Calculated properties

substitutional chlorine impurity (Cl_O) in an amorphous oxide of In and Zn in the atomic ratio 1:2, O site, d(O–Zn) = 2.02, 2.04 Å and d(O–In) = 2.09, 2.16 Å in the pristine structure by DD-PBE0 (remark: a learned potential made the glass; not checked against measurements; one site in one model) -> transition level below conduction band (+1/-1) -0.98 eV
O_N (inner site) in free-standing monolayer WSi2N4 by HSE06 (remark: not checked against measurements) -> formation energy when neutral (from O2 gas and N2 gas) 0.07 eV
gas-phase ion-pair dissociation e⁻ + HfH2F → HfH2⁺ + F⁻ + e⁻ by ωB97M-V//ωB97X-D3(BJ) (remark: not checked against measurements; a structure keeps a stray imaginary mode) -> thermochemical threshold energy at 0 K 10.76 eV
aqueous half-reaction [MoO(OH)3(H2O)] + H2O + H⁺ + e⁻ ⇌ [Mo(OH)4(H2O)2] by r2SCAN-D4/SMD//B3LYP-D4 with no outer waters (remark: the same calculation in ωB97M-V/SMD missed its lab check; the method's mean absolute error on like measurements is 0.26 V) -> standard reduction potential vs SHE -0.76 V